Calculated properties

compound & theory & DOS within ~0.2 eV of E$_F$ [states/eV per atom] \\
\hline
D1a WNi$_4$ & HISS & 0.456 \\